{"formula": "reaction Ti(CH3)Cl3(g) + 33/8 SiH2I2(g) → TiSi2(s) + 1/4 SiI3CH3(g) + 15/8 SiI4(g) + 9/4 H2(g) + 3/4 CH4(g) + 3 HCl(g)", "xc": "rev-vdW-DF2", "remark": "this method missed its lab check, putting depositions too far uphill", "ZPE-uncorrected reaction energy (electronic energies only) [eV]": 0.87, "thermodynamic driving force as ΔG of reaction at 200 °C, each gas at 1 bar [eV]": -0.29, "thermodynamic driving force as ΔG of reaction at 300 °C, each gas at 1 bar [eV]": -0.53, "thermodynamic driving force as ΔG of reaction at 400 °C, each gas at 1 bar [eV]": -0.77}
{"formula": "reaction Ru(Me-amd)2(CO)2(g) + 1/2 CH3OH(g) → Ru(s) + 4 HCN(g) + 5/2 CO(g) + 4 CH4(g)", "case": "Me-amd: N,N'-dimethylacetamidinate", "xc": "RPBE//rev-vdW-DF2", "remark": "this method missed its lab check, putting depositions too far uphill", "ZPE-uncorrected reaction energy (electronic energies only) [eV]": 3.71, "thermodynamic driving force as ΔG of reaction at 200 °C, each gas at 1 bar [eV]": -3.35, "thermodynamic driving force as ΔG of reaction at 300 °C, each gas at 1 bar [eV]": -4.64, "thermodynamic driving force as ΔG of reaction at 400 °C, each gas at 1 bar [eV]": -5.93}
{"formula": "the reaction Cu(hfac)2(g) + 4 O2(g) + 2 NH3(g) → Cu(s) + Hhfac(g) + 5 CO2(g) + N2(g) + 6 HF(g)", "case": "Hhfac: hexafluoroacetylacetone (enol), hfac: hexafluoroacetylacetonate", "xc": "optB88-vdW//rev-vdW-DF2", "remark": "this method missed its lab check, putting depositions too far uphill", "ZPE-uncorrected reaction energy (electronic energies only) [eV]": -18.57, "thermodynamic driving force as ΔG of reaction at 200 °C, each gas at 1 bar [eV]": -23.00, "thermodynamic driving force as ΔG of reaction at 300 °C, each gas at 1 bar [eV]": -23.86, "thermodynamic driving force as ΔG of reaction at 400 °C, each gas at 1 bar [eV]": -24.73}